orthorhombic tantalum niobium nitride TaNb3N4 (Pmm2), +3% (001) biaxial strain by PBEsol => longest distance from Ta to its first shell of neighbours 2.259 Å, strain normal to the (001) plane -1.627 %
orthorhombic copper tantalum sulfide CuTaS3 (Pnma), -1% (001) biaxial strain by PBEsol => longest distance from Ta to its first shell of neighbours 2.745 Å, strain normal to the (001) plane 0.857 %
orthorhombic tantalum pentoxide (Pmmn), -1% strain applied along the [001] axis by PBE => longest distance from Ta to its first shell of neighbours 2.228 Å, mean transverse strain 0.146 %
monoclinic NaLiTaNbO6 (C2), -1% strain applied along the [001] axis by PBE => longest distance from Ta to its first shell of neighbours 2.053 Å, mean transverse strain 0.075 %
monoclinic Nb4TaVC2N4 (Cm), -1% strain applied along the [100] axis by r2SCAN => longest distance from Ta to its first shell of neighbours 2.223 Å, mean transverse strain 0.224 %
orthorhombic intermetallic TiTaCo3Al3 (Pmm2) by PBEsol => longest distance from Ta to its first shell of neighbours 2.785 Å
orthorhombic intermetallic TaNbW2Mo2 (Amm2), +2% strain applied along the [010] axis by PBEsol => longest distance from Ta to its first shell of neighbours 2.796 Å, mean transverse strain -0.624 %
orthorhombic intermetallic TaW (Cmmm), -1.2% (001) biaxial strain by PBEsol => longest distance from Ta to its first shell of neighbours 2.783 Å, strain normal to the (001) plane 1.403 %
monoclinic TiTaGeSi3 (C2), pressure: 4.5 GPa by PBEsol => longest distance from Ta to its first shell of neighbours 2.803 Å, change in volume -2.545 %
TaSi3C4 (Pm) by PBEsol => longest distance from Ta to its first shell of neighbours 2.269 Å
TaNbW2 (P2/m), -3% uniaxial strain along [010] by PBE => longest distance from Ta to its first shell of neighbours 2.844 Å, mean transverse strain 1.134 %
orthorhombic tantalum vanadium sulfide Ta3VS10 (Pmm2), pressure: 2 GPa by PBE => longest distance from Ta to its first shell of neighbours 2.641 Å, change in volume -2.308 %